Within PBEsol, the Li4WO4 (101) surface (space group #87) (5.8 Å film) is found to have a CBM depth below vacuum of 2.27 eV.

Within BLYP, the (100) surface of Na5Cl3Br2 (space group C2/m) (13.6 Å film) is found to have a CBM depth below vacuum of 1.21 eV.

Within HSE06@PBE, the wurtzite ZnTe (11-20) surface (space group #186) (8.7 Å film) is found to have a CBM depth below vacuum of 3.12 eV. In the lab, ZnTe (cubic, F-43m) shows an electron affinity of 3.53 eV (298 K).

Within r2SCAN, the YPtBi (110) surface (space group #216) (11.9 Å film) is found to have a CBM depth below vacuum of 3.58 eV.

Within PBEsol, the InGa2P3 (010) surface (space group #44) (11.8 Å film) is found to have a CBM depth below vacuum of 4.47 eV.

the ordered Sn0.5Ge0.5O2 (010) surface (space group #65) (6.6 Å film) was studied in PBE+D3, where its CBM depth below vacuum equals 6.60 eV.

Within BLYP+D3, a 2D form of ordered In0.5Ga0.5S0.5Se0.5 (remark: doubtful) is found to have a CBM depth below vacuum of 4.18 eV.

the orthorhombic SrZrO3 (001) surface (space group #62) (11.7 Å film) was studied in PBE, where its CBM depth below vacuum equals 1.95 eV.

Within PBE, the TlGaPAs (11-20) surface (space group #156) (10.2 Å film) is found to have a CBM depth below vacuum of 4.20 eV.

Within LDA, the ordered Ge0.25Si0.75 (11-20) surface (space group #156) (5.8 Å film, hydrogen-capped) is found to have a CBM depth below vacuum of 3.25 eV.

The (11-20) surface of CdZnS2 (space group P3m1) (4.0 Å film) was studied in AM05, where its CBM depth below vacuum equals 3.32 eV.

Within LAK, the (11-20) surface of R8 Si (space group R-3) (11.8 Å film, hydrogen-capped) is found to have a CBM depth below vacuum of 3.71 eV.